Formula, Case, Theory, Remark, Mean In–X distance (X = bonded atom) [Å], Shortest In bond length [Å], Effective co-ordination number of indium, Maximum indium offset with respect to its site in the ideal structure [Å], Maximum oxygen offset with respect to its site in the ideal structure [Å]
perovskite-phase SrZrO3 with 1 indium and 1 tantalum co-substituted for zirconium in every 8 formula units, "minimum-energy configuration among those examined, no residual stress, sp. gr. P-1", r2SCAN+rVV10, not checked against measurements, 2.147, 2.118, 5.9, 0.00, 0.46